Calculated properties

1. Ba2HfZrO6 (space group P4/mmm), V substituting for Hf, 1 in 4: r2SCAN net spin moment of the cell 1 μB, largest spin moment on one atom 0.980 μB
2. HfZrSn4S8Se4 (space group No. 1), neutral V(Se) center (site 2 of 4), 36-atom supercell: PBE (remark: doubtful: the moment doesn't fit the electron count, so bands are partly filled on this k-mesh) net spin moment of the cell 1.656 μB, largest spin moment on one atom 0.586 μB
3. ordered Ga0.5Al0.5P (space group No. 115), neutral V(Ga) center, 32-atom supercell: PBEsol (remark: doubtful: the moment doesn't fit the electron count, so bands are partly filled on this k-mesh) net spin moment of the cell 1.889 μB, largest spin moment on one atom 0.161 μB
4. FeSbO4 (space group No. 22), neutral V(O) center (next to 2 Fe and 1 Sb), 36-atom supercell: r2SCAN net spin moment of the cell 0.000 μB, largest spin moment on one atom 3.827 μB
5. In2GaAlN4 (space group P3m1), neutral Ga vacancy, 32-atom cell: PBEsol net spin moment of the cell 2.952 μB, largest spin moment on one atom 0.610 μB
6. WS2, neutral W(S) center in a sheet, 36-atom supercell: LDA net spin moment of the cell 2 μB, largest spin moment on one atom 1.134 μB
7. Ba2ZrSnO6 (space group No. 123), neutral V(Ba) center, 30-atom supercell: PBEsol (remark: doubtful) net spin moment of the cell 0.424 μB, largest spin moment on one atom 0.044 μB
8. Hf3ZrS8 (space group P-3m1), neutral S vacancy (site 2 of 4), 36-atom cell: PBE (remark: doubtful) net spin moment of the cell 0.000 μB
9. ordered MoSe0.5Te1.5 (space group No. 187), Cl(Se) center, 1 of 6 replaced: HSE06 net spin moment of the cell 1 μB, largest spin moment on one atom 0.253 μB
10. SnSi5C6 (space group No. 156), P(C) center (site 6 of 6), 1 of 24 replaced: HSEsol (remark: doubtful) net spin moment of the cell 0.500 μB, largest spin moment on one atom 0.007 μB
11. TlAlF4 (space group No. 140), neutral V(Tl) center, 24-atom supercell: LDA (remark: doubtful) net spin moment of the cell 0.263 μB, largest spin moment on one atom 0.057 μB
12. ordered Ge2.5Si0.5N4 (space group No. 6), Bi(Ge) center (site 1 of 5), 1 of 10 replaced: PBEsol (remark: doubtful) net spin moment of the cell 0.333 μB, largest spin moment on one atom 0.064 μB
13. HfSnS4 (space group No. 164), N(S) center (next to 3 Hf), 1 of 16 replaced: PBE0 (remark: doubtful) net spin moment of the cell 0.500 μB, largest spin moment on one atom 0.114 μB
14. cubic AlP, Te(P) center, 1 of 16 replaced: PBE+D3 (remark: doubtful) net spin moment of the cell 0.092 μB, largest spin moment on one atom 0.001 μB
15. GaAlS3 (space group No. 148), Si(Ga) center, 12.5% Si doping: r2SCAN (remark: doubtful: the moment doesn't fit the electron count, so bands are partly filled on this k-mesh) net spin moment of the cell 0.750 μB, largest spin moment on one atom 0.170 μB
16. ordered SnS1.5Se0.5 (space group No. 44), Al(Sn) center (next to 5 S and 1 Se), 12.5% Al doping: LDA (remark: doubtful) net spin moment of the cell 0.048 μB, largest spin moment on one atom 0.014 μB
17. SnGeSi2O8 (space group No. 6), Al(Si) center (site 1 of 2), 25% Al doping: r2SCAN (remark: doubtful) net spin moment of the cell 0.126 μB, largest spin moment on one atom 0.036 μB
18. NaCo5O3F5 (space group No. 8), neutral H(i) center, 28-atom supercell: r2SCAN (remark: not the ground state) net spin moment of the cell 29 μB, largest spin moment on one atom 2.511 μB
19. CaMgF4 (space group No. 65), Sb(Mg) center, 1 of 4 replaced: PBE net spin moment of the cell 1 μB, largest spin moment on one atom 0.164 μB
20. Na2LiGaAs2 (space group No. 64), neutral V(As) center (site 2 of 2), 24-atom supercell: PBE (remark: doubtful) net spin moment of the cell 0.333 μB, largest spin moment on one atom 0.026 μB
21. CdIn2Se4 (space group P-42m), Na substituting for Cd, under +1% of biaxial strain in the (001) plane, 1 in 4: PBEsol (remark: doubtful) net spin moment of the cell 0.065 μB, largest spin moment on one atom 0.006 μB
22. ordered W0.5Mo0.5S2 (space group No. 187), Cl(S) center (next to 3 W), 1 of 16 replaced: HSE06 (remark: doubtful: the k-mesh, or the interpolation on it, may be too coarse) net spin moment of the cell 1 μB, largest spin moment on one atom 0.221 μB
23. ordered GaSe0.625S0.375 (space group No. 1), Cl(S) center (site 2 of 3), 1 of 6 replaced: PBE+D3(BJ) (remark: doubtful: the moment doesn't fit the electron count, so bands are partly filled on this k-mesh) net spin moment of the cell 0.556 μB, largest spin moment on one atom 0.034 μB
24. ordered Ge0.5Si2.5N4 (space group No. 6), O(N) center (site 6 of 8), 1 of 24 replaced: r²SCAN+rVV10 (remark: doubtful) net spin moment of the cell 0.000 μB, largest spin moment on one atom 0.000 μB
25. ordered Mg0.5Zn0.5O (space group No. 115), Fe(Zn) center, 1 of 8 replaced: PBE net spin moment of the cell 4.074 μB, largest spin moment on one atom 3.520 μB
26. MgCdZn2O4 (space group No. 6), Au(Zn) center (site 1 of 2), 1 of 8 replaced: r2SCAN net spin moment of the cell 1 μB, largest spin moment on one atom 0.292 μB
27. In2GaP2As (space group No. 156), Ge(As) center, 1 of 4 replaced: HSEsol (remark: doubtful) net spin moment of the cell 0.000 μB, largest spin moment on one atom 0.000 μB
28. SnSi2CGe2 (space group No. 156), Bi(Sn) center, 1 of 4 replaced: PBE (remark: doubtful: the moment doesn't fit the electron count, so bands are partly filled on this k-mesh) net spin moment of the cell 0.638 μB, largest spin moment on one atom 0.049 μB
29. ordered Sc0.5Al0.5N (space group No. 115), neutral V(Sc) center, 32-atom supercell: PBE net spin moment of the cell 3 μB, largest spin moment on one atom 0.219 μB
30. ordered CdSe0.25Te0.75 (space group No. 160), vanadium at the cadmium position (site 1 of 4), 25% V doping: PBE net spin moment of the cell 2.959 μB, largest spin moment on one atom 2.540 μB
31. TiSnO4 (space group No. 216), Al(Ti) center, 1 of 4 replaced: PBE net spin moment of the cell 1 μB, largest spin moment on one atom 0.204 μB
32. CrAsBr (space group R3m), neutral C interstitial, 24-atom cell: PBEsol net spin moment of the cell 17.94 μB